Computed values

crystal & space group & theory & remark & result \\
\hline
monoclinic CaCd2Sb2 & C2/m, no. 12 & DFT (PBEsol) & - & G_VRH 19.99 GPa; VRH Young's modulus 52.27 GPa; Γ-point frequency of the computational cell's topmost phonon branch 168.7 cm⁻¹; Poisson's ratio from the Hill-averaged bulk and shear moduli 0.307; v_L (polycrystal) 3.447 km s⁻¹; transverse elastic wave velocity in the polycrystal 1.818 km s⁻¹ \\
hexagonal Ti2PdAgAl2 & P-6m2, no. 187 & PET-OMAD-S (machine-learned potential) & - & G_VRH 49.78 GPa; VRH Young's modulus 132.3 GPa; C11 230.0 GPa; C12 101.7 GPa; C13 80.92 GPa; C33 185.7 GPa \\
rhombohedral Ta2GaSi & R3m, no. 160 & PET-OMAD-S (machine-learned potential) & doubtful: it relaxed to a cell whose proportions differ from the given one's by over 8% & G_VRH 76.81 GPa; VRH Young's modulus 197.7 GPa; C11 229.6 GPa; C12 92.06 GPa; C13 135.7 GPa; C33 210.1 GPa \\
Ag3VTe4 & P-43m & PET-OMAD-S (machine-learned potential) & - & G_VRH 4.26 GPa; VRH Young's modulus 11.60 GPa; C11 25.62 GPa; C12 8.19 GPa; C44 2.52 GPa; Poisson's ratio from the Hill-averaged bulk and shear moduli 0.362 \\
tetragonal Y3Zn2Al & P4/mmm, no. 123 & SevenNet-0 (machine-learned potential) & - & G_VRH 20.17 GPa; VRH Young's modulus 54.52 GPa; C11 80.89 GPa; C12 49.95 GPa; C13 51.33 GPa; C33 84.77 GPa \\
tetragonal CuIn2PSe2 & I-4m2, no. 119 & PET-OMAD-S (machine-learned potential) & - & G_VRH 23.85 GPa; VRH Young's modulus 63.35 GPa; C11 102.0 GPa; C12 32.65 GPa; C13 51.57 GPa; C33 77.96 GPa \\
tetragonal Mn2GeSe4 & I-42m, no. 121 & SevenNet-l3i5 (machine-learned potential) & doubtful: it relaxed to a cell whose proportions differ from the given one's by over 8% & G_VRH 11.43 GPa; VRH Young's modulus 30.81 GPa; Poisson's ratio from the Hill-averaged bulk and shear moduli 0.348; v_L (polycrystal) 3.372 km s⁻¹; transverse elastic wave velocity in the polycrystal 1.628 km s⁻¹; elastic Debye temperature θ_D 180.7 K \\
YAlCO & P63mc & PET-MAD-S 1.6 (machine-learned potential) & - & G_VRH 102.5 GPa; VRH Young's modulus 252.1 GPa; C11 287.1 GPa; C12 73.20 GPa; C13 102.9 GPa; C33 269.7 GPa \\
hexagonal Mg2HgBN3 & P63/mmc, no. 194 & PET-OMat-S (machine-learned potential) & doubtful: the cell is unstable against strain in DFT & G_VRH 23.38 GPa; VRH Young's modulus 64.70 GPa; C11 124.9 GPa; C12 106.3 GPa; C13 38.82 GPa; C33 217.9 GPa \\
hexagonal ZrTaP & P-62m, no. 189 & MACE-MPA-0 (machine-learned potential) & - & G_VRH 98.22 GPa; VRH Young's modulus 253.3 GPa; C11 325.7 GPa; C12 158.1 GPa; C13 135.6 GPa; C33 299.6 GPa \\
tetragonal LaAuZnGa2 & I-4m2, no. 119 & PET-OMat-S (machine-learned potential) & - & G_VRH 33.56 GPa; VRH Young's modulus 87.97 GPa; C11 122.6 GPa; C12 37.05 GPa; C13 67.43 GPa; C33 112.0 GPa \\
cubic sodium hydride & Fm-3m, no. 225 & PET-OMAD-S (machine-learned potential) & - & G_VRH 18.23 GPa; VRH Young's modulus 42.99 GPa; C11 45.46 GPa; C12 10.75 GPa; C44 18.84 GPa; Γ-point frequency of the computational cell's topmost phonon branch 833.9 cm⁻¹ \\
monoclinic Na2In2OSe3 & C2, no. 5 & DFT (PBEsol) & - & G_VRH 8.04 GPa; VRH Young's modulus 21.95 GPa; Poisson's ratio from the Hill-averaged bulk and shear moduli 0.365; v_L (polycrystal) 2.952 km s⁻¹; transverse elastic wave velocity in the polycrystal 1.361 km s⁻¹ \\
triclinic Ir4Bi3SbP4 & P1, no. 1 & DFT (PBEsol) & - & G_VRH 88.17 GPa; VRH Young's modulus 221.2 GPa; Γ-point frequency of the computational cell's topmost phonon branch 465.7 cm⁻¹; enthalpy of mixing ΔH_mix from the P21/c end members IrSbP and IrBiP 6.352 meV/atom; Poisson's ratio from the Hill-averaged bulk and shear moduli 0.254; v_L (polycrystal) 4.766 km s⁻¹ \\
tetragonal LiIn3P2Se2 & P-4m2, no. 115 & MACE-MPA-0 (machine-learned potential) & - & G_VRH 19.55 GPa; VRH Young's modulus 50.67 GPa; C11 79.77 GPa; C12 16.76 GPa; C13 31.45 GPa; C33 54.48 GPa \\
Nb3W2Mo4 & P-3m1 & MACE-MPA-0 (machine-learned potential) & - & G_VRH 109.0 GPa; VRH Young's modulus 292.2 GPa; C11 446.4 GPa; C12 223.5 GPa; C13 252.2 GPa; C33 400.4 GPa \\
monoclinic molybdenum diarsenide & C2/m, no. 12 & PET-OMAD-S (machine-learned potential) & - & G_VRH 83.84 GPa; VRH Young's modulus 210.7 GPa; Poisson's ratio from the Hill-averaged bulk and shear moduli 0.256; v_L (polycrystal) 5.578 km s⁻¹; transverse elastic wave velocity in the polycrystal 3.192 km s⁻¹; elastic Debye temperature θ_D 414.5 K \\
orthorhombic Mg3SSe2 & Immm, no. 71 & DFT (PBEsol) & - & G_VRH 47.46 GPa; VRH Young's modulus 115.9 GPa; Poisson's ratio from the Hill-averaged bulk and shear moduli 0.221; v_L (polycrystal) 5.923 km s⁻¹; transverse elastic wave velocity in the polycrystal 3.543 km s⁻¹ \\
trigonal SrMgAu2Si2 & P-3m1, no. 164 & PET-OMat-S (machine-learned potential) & - & G_VRH 32.56 GPa; VRH Young's modulus 84.64 GPa; C11 147.0 GPa; C12 58.12 GPa; C13 42.72 GPa; C33 83.60 GPa \\
orthorhombic Ra2SrS3 & Immm, no. 71 & DFT (PBEsol) & - & G_VRH 25.35 GPa; VRH Young's modulus 64.00 GPa; Poisson's ratio from the Hill-averaged bulk and shear moduli 0.262; v_L (polycrystal) 3.784 km s⁻¹; transverse elastic wave velocity in the polycrystal 2.148 km s⁻¹ \\
In7As2Bi5 & R3m & PET-MAD-S 1.6 (machine-learned potential) & - & G_VRH 19.12 GPa; VRH Young's modulus 49.38 GPa; C11 68.97 GPa; C12 26.54 GPa; C13 22.90 GPa; C33 72.27 GPa \\
TaFeRh2 & P4/mmm & MACE-MPA-0 (machine-learned potential) & - & G_VRH 113.3 GPa; VRH Young's modulus 293.8 GPa; C11 324.8 GPa; C12 173.9 GPa; C13 197.7 GPa; C33 405.5 GPa \\
cubic Hf2TiAl & Fm-3m, no. 225 & PET-OMat-S (machine-learned potential) & - & G_VRH 27.26 GPa; VRH Young's modulus 75.10 GPa; C11 111.7 GPa; C12 97.19 GPa; C44 60.46 GPa; Poisson's ratio from the Hill-averaged bulk and shear moduli 0.377 \\
cubic Cs2NaAlBr6 & Fm-3m, no. 225 & DFT (PBEsol) & - & G_VRH 10.87 GPa; VRH Young's modulus 27.44 GPa; C11 36.93 GPa; C12 10.42 GPa; C44 9.51 GPa; Γ-point frequency of the computational cell's topmost phonon branch 286.6 cm⁻¹ \\
cubic Mg4AgPt3Sb4 & P-43m, no. 215 & DFT (PBEsol) & - & G_VRH 36.11 GPa; VRH Young's modulus 95.54 GPa; Γ-point frequency of the computational cell's topmost phonon branch 249.6 cm⁻¹; Poisson's ratio from the Hill-averaged bulk and shear moduli 0.323; v_L (polycrystal) 4.056 km s⁻¹; transverse elastic wave velocity in the polycrystal 2.074 km s⁻¹ \\
P2SSe2 & Immm & DFT (PBEsol) & - & G_VRH 41.74 GPa; VRH Young's modulus 104.3 GPa; Γ-point frequency of the computational cell's topmost phonon branch 330.1 cm⁻¹; Poisson's ratio from the Hill-averaged bulk and shear moduli 0.249; v_L (polycrystal) 5.283 km s⁻¹; transverse elastic wave velocity in the polycrystal 3.054 km s⁻¹ \\
NbMoN & P4/nmm & SevenNet-l3i5 (machine-learned potential) & - & G_VRH 101.3 GPa; VRH Young's modulus 270.2 GPa; C11 362.4 GPa; C12 228.7 GPa; C13 209.4 GPa; C33 427.8 GPa \\
Ga3BP4 & Pmm2 & PET-OMAD-S (machine-learned potential) & - & G_VRH 56.77 GPa; VRH Young's modulus 141.4 GPa; Poisson's ratio from the Hill-averaged bulk and shear moduli 0.246; empirical Vickers hardness estimate 8.572 GPa; v_L (polycrystal) 6.442 km s⁻¹; transverse elastic wave velocity in the polycrystal 3.741 km s⁻¹ \\
CsLiZnO2 & I-4m2 & DFT (LDA) & - & G_VRH 35.51 GPa; VRH Young's modulus 90.80 GPa; C11 163.7 GPa; C12 26.39 GPa; C13 35.28 GPa \\
tetragonal CuGa3P2Te2 & P-4m2, no. 115 & MACE-MPA-0 (machine-learned potential) & - & G_VRH 28.48 GPa; VRH Young's modulus 73.89 GPa; C11 101.7 GPa; C12 28.60 GPa; C13 49.08 GPa; C33 90.69 GPa \\
rhombohedral InScO3 & R3c, no. 161 & DFT (r2SCAN) & - & G_VRH 75.82 GPa; VRH Young's modulus 199.6 GPa; C11 306.3 GPa; C12 156.0 GPa; C13 121.3 GPa \\
orthorhombic Cs2Y2CaMgSe6 & Amm2, no. 38 & PET-MAD-S 1.6 (machine-learned potential) & - & G_VRH 13.64 GPa; VRH Young's modulus 33.90 GPa; Poisson's ratio from the Hill-averaged bulk and shear moduli 0.243; v_L (polycrystal) 3.138 km s⁻¹; transverse elastic wave velocity in the polycrystal 1.829 km s⁻¹; elastic Debye temperature θ_D 187.7 K \\